{"formula": "CaPd2Sn", "case": "(001)-oriented slab, about 11 Å thick (on the ordered crystal's own axes)", "xc": "LDA", "work function [eV]": 3.19}